Calculated properties

[r2SCAN] NiPt₃ intermetallic (space group #47): ε_2 at 3 eV excluding the intraband (Drude) term = 12, ε_2 at 5 eV excluding the intraband (Drude) term = 5.0
[r2SCAN] Y₄Ru₃Pt intermetallic (space group #47): ε_2 at 3 eV excluding the intraband (Drude) term = 9.8, ε_2 at 5 eV excluding the intraband (Drude) term = 9.2
[r2SCAN] IrSi₂ (iridium silicide) (space group #225): ε_2 at 3 eV excluding the intraband (Drude) term = 4.4, ε_2 at 5 eV excluding the intraband (Drude) term = 5.3
[r2SCAN] Ca₃Ni₃In intermetallic (space group #63): ε_2 at 3 eV excluding the intraband (Drude) term = 8.7, ε_2 at 5 eV excluding the intraband (Drude) term = 2.8
[r2SCAN] Y2ScCBi (space group P4/mmm): ε_2 at 0.5 eV excluding the intraband (Drude) term = 28, ε_2 at 0.75 eV excluding the intraband (Drude) term = 21, ε_2 at 1 eV excluding the intraband (Drude) term = 21, ε_2 at 1.25 eV excluding the intraband (Drude) term = 15, ε_2 at 1.5 eV excluding the intraband (Drude) term = 14, ε_2 at 2 eV excluding the intraband (Drude) term = 8.0
[r2SCAN] TaZnGa₂ intermetallic (space group #119): ε_2 at 3 eV excluding the intraband (Drude) term = 21, ε_2 at 5 eV excluding the intraband (Drude) term = 16
[r2SCAN] LaRh2IrB (space group P4/mmm): ε_2 at 0.5 eV excluding the intraband (Drude) term = 18, ε_2 at 0.75 eV excluding the intraband (Drude) term = 12, ε_2 at 1 eV excluding the intraband (Drude) term = 8.4, ε_2 at 1.25 eV excluding the intraband (Drude) term = 16, ε_2 at 1.5 eV excluding the intraband (Drude) term = 26, ε_2 at 2 eV excluding the intraband (Drude) term = 21
[r2SCAN] BaNiSi (barium nickel silicide) (space group #62): ε_2 at 3 eV excluding the intraband (Drude) term = 7.8, ε_2 at 5 eV excluding the intraband (Drude) term = 5.2
[r2SCAN] BaMgAl₂Si (barium magnesium aluminum silicide) (space group #44): ε_2 at 0.5 eV excluding the intraband (Drude) term = 45, ε_2 at 0.75 eV excluding the intraband (Drude) term = 26, ε_2 at 1 eV excluding the intraband (Drude) term = 21, ε_2 at 1.25 eV excluding the intraband (Drude) term = 21, ε_2 at 1.5 eV excluding the intraband (Drude) term = 19, ε_2 at 2 eV excluding the intraband (Drude) term = 22
[r2SCAN] Th₂Au₃Zn intermetallic (space group #44): ε_2 at 3 eV excluding the intraband (Drude) term = 8.6, ε_2 at 5 eV excluding the intraband (Drude) term = 8.2
[r2SCAN] La₃Au₄Zn₄ intermetallic (space group #71): ε_2 at 3 eV excluding the intraband (Drude) term = 6.5, ε_2 at 5 eV excluding the intraband (Drude) term = 7.4
[r2SCAN] Rh₂PdSn₂ intermetallic (space group #127): ε_2 at 3 eV excluding the intraband (Drude) term = 8.1, ε_2 at 5 eV excluding the intraband (Drude) term = 8.4
[r2SCAN] Sc₂RuGeSi (space group #12): ε_2 at 3 eV excluding the intraband (Drude) term = 15, ε_2 at 5 eV excluding the intraband (Drude) term = 9.0
[r2SCAN] RhPt intermetallic (space group #123): ε_2 at 0.5 eV excluding the intraband (Drude) term = 96, ε_2 at 0.75 eV excluding the intraband (Drude) term = 68, ε_2 at 1 eV excluding the intraband (Drude) term = 53, ε_2 at 1.25 eV excluding the intraband (Drude) term = 43, ε_2 at 1.5 eV excluding the intraband (Drude) term = 37, ε_2 at 2 eV excluding the intraband (Drude) term = 25
[r2SCAN] SrPd3AuIn (space group P-6m2): ε_2 at 3 eV excluding the intraband (Drude) term = 8.4, ε_2 at 5 eV excluding the intraband (Drude) term = 4.9
[r2SCAN] Pt₃Si (platinum silicide) (space group #140): ε_2 at 3 eV excluding the intraband (Drude) term = 16, ε_2 at 5 eV excluding the intraband (Drude) term = 8.7
[r2SCAN+rVV10] La₄BiSe₃ (lanthanum bismuth selenide) (space group #47): ε_2 at 0.5 eV excluding the intraband (Drude) term = 25, ε_2 at 0.75 eV excluding the intraband (Drude) term = 8.7, ε_2 at 1 eV excluding the intraband (Drude) term = 3.9, ε_2 at 1.25 eV excluding the intraband (Drude) term = 2.4, ε_2 at 1.5 eV excluding the intraband (Drude) term = 2.7, ε_2 at 2 eV excluding the intraband (Drude) term = 3.8
[r2SCAN] TiPd5In2 (space group I4/mmm): ε_2 at 0.5 eV excluding the intraband (Drude) term = 26, ε_2 at 0.75 eV excluding the intraband (Drude) term = 40, ε_2 at 1 eV excluding the intraband (Drude) term = 40, ε_2 at 1.25 eV excluding the intraband (Drude) term = 31, ε_2 at 1.5 eV excluding the intraband (Drude) term = 31, ε_2 at 2 eV excluding the intraband (Drude) term = 47
[r2SCAN] Y₆Ir₅Al₇ intermetallic (space group #193): ε_2 at 3 eV excluding the intraband (Drude) term = 11, ε_2 at 5 eV excluding the intraband (Drude) term = 8.1
[r2SCAN] Sr₃RhTi₂O₉ (strontium rhodium titanium oxide) (space group #123): ε_2 at 0.5 eV excluding the intraband (Drude) term = 0.14, ε_2 at 0.75 eV excluding the intraband (Drude) term = 0.04, ε_2 at 1 eV excluding the intraband (Drude) term = 0.10, ε_2 at 1.25 eV excluding the intraband (Drude) term = 1.0, ε_2 at 1.5 eV excluding the intraband (Drude) term = 1.2, ε_2 at 2 eV excluding the intraband (Drude) term = 2.1
[r2SCAN+rVV10] BaLaRh (space group R-3m): ε_2 at 3 eV excluding the intraband (Drude) term = 12, ε_2 at 5 eV excluding the intraband (Drude) term = 3.5
[r2SCAN] CoNiPt intermetallic (space group #44): ε_2 at 0.5 eV excluding the intraband (Drude) term = 74, ε_2 at 0.75 eV excluding the intraband (Drude) term = 74, ε_2 at 1 eV excluding the intraband (Drude) term = 50, ε_2 at 1.25 eV excluding the intraband (Drude) term = 42, ε_2 at 1.5 eV excluding the intraband (Drude) term = 36, ε_2 at 2 eV excluding the intraband (Drude) term = 26
[r2SCAN+rVV10] La₅NSe₄ (space group #139): ε_2 at 0.5 eV excluding the intraband (Drude) term = 24, ε_2 at 0.75 eV excluding the intraband (Drude) term = 14, ε_2 at 1 eV excluding the intraband (Drude) term = 13, ε_2 at 1.25 eV excluding the intraband (Drude) term = 5.6, ε_2 at 1.5 eV excluding the intraband (Drude) term = 2.8, ε_2 at 2 eV excluding the intraband (Drude) term = 1.7
[r2SCAN] Zr₅Rh₄Cu intermetallic (space group #123): ε_2 at 3 eV excluding the intraband (Drude) term = 9.4, ε_2 at 5 eV excluding the intraband (Drude) term = 12
[r2SCAN] Sc₆CBi₂ (space group #225): ε_2 at 3 eV excluding the intraband (Drude) term = 12, ε_2 at 5 eV excluding the intraband (Drude) term = 12
[r2SCAN] BaMgAu₂Al₂ intermetallic (space group #164): ε_2 at 0.5 eV excluding the intraband (Drude) term = 15, ε_2 at 0.75 eV excluding the intraband (Drude) term = 26, ε_2 at 1 eV excluding the intraband (Drude) term = 25, ε_2 at 1.25 eV excluding the intraband (Drude) term = 14, ε_2 at 1.5 eV excluding the intraband (Drude) term = 18, ε_2 at 2 eV excluding the intraband (Drude) term = 14
[r2SCAN] Ba₂Pd₆InSi (barium palladium indium silicide) (space group #166): ε_2 at 3 eV excluding the intraband (Drude) term = 8.1, ε_2 at 5 eV excluding the intraband (Drude) term = 4.1
[r2SCAN+rVV10] BaSrSb (space group F-43m): ε_2 at 0.5 eV excluding the intraband (Drude) term = 0.22, ε_2 at 0.75 eV excluding the intraband (Drude) term = 0.10, ε_2 at 1 eV excluding the intraband (Drude) term = 0.74, ε_2 at 1.25 eV excluding the intraband (Drude) term = 4.0, ε_2 at 1.5 eV excluding the intraband (Drude) term = 5.1, ε_2 at 2 eV excluding the intraband (Drude) term = 2.1
[r2SCAN] Zr₂TiGa intermetallic (space group #123): ε_2 at 0.5 eV excluding the intraband (Drude) term = 52, ε_2 at 0.75 eV excluding the intraband (Drude) term = 52, ε_2 at 1 eV excluding the intraband (Drude) term = 44, ε_2 at 1.25 eV excluding the intraband (Drude) term = 29, ε_2 at 1.5 eV excluding the intraband (Drude) term = 25, ε_2 at 2 eV excluding the intraband (Drude) term = 28
[r2SCAN] Nb2AuAl3 (space group P63/mmc): ε_2 at 0.5 eV excluding the intraband (Drude) term = 49, ε_2 at 0.75 eV excluding the intraband (Drude) term = 45, ε_2 at 1 eV excluding the intraband (Drude) term = 38, ε_2 at 1.25 eV excluding the intraband (Drude) term = 31, ε_2 at 1.5 eV excluding the intraband (Drude) term = 25, ε_2 at 2 eV excluding the intraband (Drude) term = 25
[r2SCAN] Mg14ZnIn (space group P4/mmm): ε_2 at 3 eV excluding the intraband (Drude) term = 2.9, ε_2 at 5 eV excluding the intraband (Drude) term = 0.61
[r2SCAN] Zr₃Zn₂Al₃ intermetallic (space group #63): ε_2 at 0.5 eV excluding the intraband (Drude) term = 75, ε_2 at 0.75 eV excluding the intraband (Drude) term = 37, ε_2 at 1 eV excluding the intraband (Drude) term = 35, ε_2 at 1.25 eV excluding the intraband (Drude) term = 27, ε_2 at 1.5 eV excluding the intraband (Drude) term = 24, ε_2 at 2 eV excluding the intraband (Drude) term = 16